Sc2GeO (space group #166); r2SCAN meta-GGA; density ρ 4.90 g/cm3; D(EF) 0.61 per eV per atom
KCuZrS3 (space group #63); r2SCAN+rVV10; density ρ 3.80 g/cm3; atomisation energy per atom 4.88 eV/atom